With HSE06//r2SCAN+rVV10, we obtain for hydroxylated α-Al2O3(1-102), with 4.1 terminal OH and 4.1 bridging OH per nm² (remark: a thin slab's edges, which may be those of its other face) a valence band maximum relative to the vacuum level of -7.36 eV. Calculations on free-standing monolayer 2H-MoTe2 with r2SCAN+rVV10 (remark: such values missed their lab check) yield a valence band maximum relative to the vacuum level of -5.08 eV. With HSE06+D3(BJ)//r2SCAN+rVV10, we obtain for monolayer MoS2 under 3% of biaxial tension (remark: a thin slab's edges, which may be those of its other face) a valence band maximum relative to the vacuum level of -6.21 eV and a conduction band minimum relative to the vacuum level of -4.76 eV.